First-principles data

formula & space group & functional & result \\
\hline
Sc-Ru-Ga compound Sc2Ru3Ga2 & C2/m & r2SCAN meta-GGA & interband ε2 (0.5 eV) 33; interband ε2 (0.75 eV) 40; interband ε2 (1 eV) 43; interband ε2 (1.25 eV) 40; interband ε2 (1.5 eV) 34; interband ε2 (2 eV) 25 \\
LaZn2Al4 & Cmmm & r2SCAN meta-GGA & electrons per atom (filled shells, La 5d) 2.6; band centre from the Fermi level (filled shells, La 5d) -2.42 eV; electrons per atom (filled shells, La 4f) 0.2; band centre from the Fermi level (filled shells, La 4f) -1.45 eV; electrons per atom (filled shells, Zn 3d) 9.9; band centre from the Fermi level (filled shells, Zn 3d) -7.87 eV \\
CuMnTe2 & P-4m2 & r2SCAN+rVV10 & plasma frequency 3.58 eV; rms Fermi velocity 5.94 ×10⁵ m/s; resistivity times mean free path 24.2 ×10⁻¹⁶ Ω m²; lowest plasma frequency 3.26 eV; highest plasma frequency 3.74 eV; resistivity times mean free path along best axis 22.1 ×10⁻¹⁶ Ω m² \\
Sc4Sb2AsSe & P2/m & r2SCAN meta-GGA & mean interband ε2 from 800 to 2500 nm 8.4 \\
ScTiAs (scandium titanium arsenide) & I4/mmm & r2SCAN meta-GGA & mean Bader basin volume (Sc) 12.0 Å³; mean Bader basin volume (Ti) 13.9 Å³; mean Bader basin volume (As) 27.8 Å³ \\
CsLiCu2I4 & I222 & r2SCAN+rVV10 & volume 37.4 Å³/atom \\
Mg2Ni3As (magnesium nickel arsenide) & P63/mmc & r2SCAN meta-GGA & mean Bader charge (Mg) 1.60 e; mean Bader charge (Ni) -0.78 e; mean Bader charge (As) -0.87 e \\
C18H28Cl2F10P2Pd & P-1 & HSE06 hybrid DFT & theoretical least direct gap 3.92 eV; theoretical band gap with spin-orbit coupling 3.88 eV \\